Formula & Space group & Case & Method & Remark & Result \\
\hline
CoAu3 & I4/mmm & - & r2SCAN-L & not the ground state & DOS within ~0.2 eV of E$_{F}$ 0.496 states/eV per atom; average v$_{F}$ 4.499 10⁵ m/s; spin polarization near the Fermi level -43.36 %; highest spin moment of any atom 1.935 μ_B \\
tetragonal Ti$_{5}$MoRu$_{4}$ & P4/mmm & [001], [110] shear strain component = +4.5% & GGA-PBEsol & - & DOS within ~0.2 eV of E$_{F}$ 0.551 states/eV per atom; total energy per atom referenced to zero strain 7.127 meV/atom; tangential stress 3.593 GPa \\
tetragonal La$_{2}$Ni$_{4}$P$_{3}$ & I-4m2 & - & optB86b-vdW & - & DOS within ~0.2 eV of E$_{F}$ 0.288 states/eV per atom \\
tetragonal Sr$_{2}$Pd$_{3}$CuBi$_{4}$ & P-4m2 & uniaxial [100] strain of -2.4%, laterally clamped & optB86b-vdW & - & DOS within ~0.2 eV of E$_{F}$ 0.444 states/eV per atom \\
A15 V$_{3}$Pd & - & uniaxial [111] strain of +1.5%, laterally clamped & GGA-PBEsol & - & DOS within ~0.2 eV of E$_{F}$ 1.618 states/eV per atom; total energy per atom referenced to zero strain 2.788 meV/atom; uniaxial stress σ (positive in tension) 4.374 GPa \\
NpOSe & P4/nmm & +2.4% uniaxial strain along [100], other dimensions held & TASK & doubtful & DOS within ~0.2 eV of E$_{F}$ 0.881 states/eV per atom; spin polarization near the Fermi level 98.60 % \\
hexagonal Zr$_{4}$HfSiN$_{2}$ & P-6m2 & under biaxial strain of +2.4% in the (0001) plane, other dimensions fixed & mBEEF & - & DOS within ~0.2 eV of E$_{F}$ 0.640 states/eV per atom \\
monoclinic W$_{2}$S$_{3}$ & P2$_{1}$/m & ε$_{biax}$ = +0.5% in the (001) plane & r2SCAN meta-GGA & - & DOS within ~0.2 eV of E$_{F}$ 0.305 states/eV per atom; total energy per atom referenced to zero strain 0.528 meV/atom; average in-plane normal stress (+ tensile, − compressive) 1.170 GPa \\
tetragonal cupric bromide & I-42d & - & GGA-PBEsol & - & DOS within ~0.2 eV of E$_{F}$ 1.309 states/eV per atom \\
tetragonal Rh$_{5}$Zn$_{4}$Al & P4/mmm & - & GGA-PBEsol & - & DOS within ~0.2 eV of E$_{F}$ 0.547 states/eV per atom; modulus of rigidity (Hill average) 92.90 GPa; modulus of elasticity (Hill average) 241.8 GPa; single-crystal elastic constant C11 290.8 GPa; single-crystal elastic constant C12 159.4 GPa; single-crystal elastic constant C13 160.7 GPa \\
HfN & P-62m & +3% biaxial strain in the (0001) plane, other dimensions held & GGA-PBEsol & - & DOS within ~0.2 eV of E$_{F}$ 0.663 states/eV per atom; total energy per atom referenced to zero strain 35.66 meV/atom; average in-plane normal stress (+ tensile, − compressive) 14.87 GPa \\
IrCu2Al4 & Cmmm & at 6 GPa & v2-sregTM & - & DOS within ~0.2 eV of E$_{F}$ 0.239 states/eV per atom \\
orthorhombic Sn$_{2}$Zn$_{2}$SeTe$_{3}$ & Cmmm & - & GGA-PBEsol & - & DOS within ~0.2 eV of E$_{F}$ 0.275 states/eV per atom \\
tetragonal LuPt$_{3}$Ge & P4mm & - & GGA-PBEsol & - & DOS within ~0.2 eV of E$_{F}$ 0.358 states/eV per atom; modulus of rigidity (Hill average) 48.71 GPa; modulus of elasticity (Hill average) 130.7 GPa; single-crystal elastic constant C11 207.0 GPa; single-crystal elastic constant C12 108.3 GPa; single-crystal elastic constant C13 96.47 GPa \\
LiAu5 & P2/m & on the lattice of CuAu5 & BEEF-vdW & - & DOS within ~0.2 eV of E$_{F}$ 0.265 states/eV per atom \\
tetragonal Co$_{4}$Mg$_{3}$Ge & P4/mmm & external pressure of 10 GPa & r2SCAN meta-GGA & - & DOS within ~0.2 eV of E$_{F}$ 0.396 states/eV per atom; spin polarization near the Fermi level 24.93 %; highest spin moment of any atom 1.360 μ_B \\
W3Mo3Pt2 & P-4m2 & +2.4% biaxial strain in the (001) plane & optPBE-vdW & - & DOS within ~0.2 eV of E$_{F}$ 0.892 states/eV per atom; total energy per atom referenced to zero strain 15.51 meV/atom; average in-plane normal stress (+ tensile, − compressive) 6.374 GPa \\
tetragonal Ni$_{5}$LiP & P4/mmm & +3% [110] uniaxial strain & r2SCAN meta-GGA & - & DOS within ~0.2 eV of E$_{F}$ 0.845 states/eV per atom; spin polarization near the Fermi level -57.67 %; highest spin moment of any atom 0.505 μ_B; total energy per atom referenced to zero strain 5.489 meV/atom; uniaxial stress σ (positive in tension) 5.074 GPa \\
rhombohedral Sr$_{2}$Rh$_{3}$Pt & R-3m & external pressure of 2.5 GPa & DFT-LDA & - & DOS within ~0.2 eV of E$_{F}$ 0.864 states/eV per atom \\
tetragonal V$_{3}$PdCu & I4mm & ε$_{biax}$ = -3% in the (001) plane & r2SCAN meta-GGA & - & DOS within ~0.2 eV of E$_{F}$ 0.868 states/eV per atom; total energy per atom referenced to zero strain 18.18 meV/atom; average in-plane normal stress (+ tensile, − compressive) -6.746 GPa \\
MgZrZn & P4/nmm & - & GGA-PBEsol & - & DOS within ~0.2 eV of E$_{F}$ 0.560 states/eV per atom \\
trigonal lithium hexafluoromolybdate(IV) & P312 & - & SCAN & - & DOS within ~0.2 eV of E$_{F}$ 0.859 states/eV per atom; spin polarization near the Fermi level 100 %; highest spin moment of any atom 1.738 μ_B \\
orthorhombic FeNi$_{5}$ & Pmmm & [001], [010] shear strain component = +1.12% & GGA-PBEsol & - & DOS within ~0.2 eV of E$_{F}$ 1.150 states/eV per atom; spin polarization near the Fermi level -70.46 %; highest spin moment of any atom 2.639 μ_B; total energy per atom referenced to zero strain 0.619 meV/atom; tangential stress 1.709 GPa \\
orthorhombic Sr$_{2}$AuAl & Amm2 & - & HSE06 hybrid DFT & - & DOS within ~0.2 eV of E$_{F}$ 0.599 states/eV per atom; average v$_{F}$ 5.019 10⁵ m/s; modulus of rigidity (Hill average) 13.04 GPa; modulus of elasticity (Hill average) 34.44 GPa; isotropic Poisson ratio (VRH) 0.321; speed of sound (longitudinal, polycrystalline) 3.106 km s⁻¹ \\
tetragonal Rb$_{2}$AgF$_{5}$ & P4/mmm & uniaxial [100] strain of -1.5%, laterally clamped & r2SCAN meta-GGA & - & DOS within ~0.2 eV of E$_{F}$ 0.633 states/eV per atom; total energy per atom referenced to zero strain 0.894 meV/atom; uniaxial stress σ (positive in tension) -0.563 GPa \\
mitrofanovite Pt$_{3}$Te$_{4}$ & - & external pressure of 1 GPa & BLYP & - & DOS within ~0.2 eV of E$_{F}$ 0.336 states/eV per atom \\
Mg2RuCu & P4/mmm & +3% biaxial strain in the (110) plane, other dimensions held & HSE06 hybrid DFT & - & DOS within ~0.2 eV of E$_{F}$ 0.329 states/eV per atom; average v$_{F}$ 5.650 10⁵ m/s; total energy per atom referenced to zero strain 18.63 meV/atom; average in-plane normal stress (+ tensile, − compressive) 6.229 GPa \\
orthorhombic In$_{3}$AlAs$_{4}$ & Cmmm & - & PBEsol+SOC & - & DOS within ~0.2 eV of E$_{F}$ 0.536 states/eV per atom \\
rhombohedral PtAg & R-3m & ε$_{biax}$ = -0.5% in the (0001) plane & MS1 & - & DOS within ~0.2 eV of E$_{F}$ 0.692 states/eV per atom; average v$_{F}$ 5.206 10⁵ m/s; total energy per atom referenced to zero strain 0.876 meV/atom; average in-plane normal stress (+ tensile, − compressive) -1.877 GPa \\
tetragonal Sc$_{3}$Ru$_{2}$Ga & P4/mmm & ε$_{biax}$ = +2% in the (001) plane & r2SCAN meta-GGA & - & DOS within ~0.2 eV of E$_{F}$ 0.457 states/eV per atom; total energy per atom referenced to zero strain 8.620 meV/atom; average in-plane normal stress (+ tensile, − compressive) 3.904 GPa \\
cubic NbZrAl$_{4}$ & F-43m & - & r2SCAN meta-GGA & - & DOS within ~0.2 eV of E$_{F}$ 0.373 states/eV per atom \\
monoclinic cobalt monosilicide & C2/m & - & r2SCAN meta-GGA & - & DOS within ~0.2 eV of E$_{F}$ 0.458 states/eV per atom; modulus of rigidity (Hill average) 118.0 GPa; modulus of elasticity (Hill average) 299.0 GPa; isotropic Poisson ratio (VRH) 0.267; speed of sound (longitudinal, polycrystalline) 7.696 km s⁻¹; v$_{t}$ (polycrystal) 4.340 km s⁻¹ \\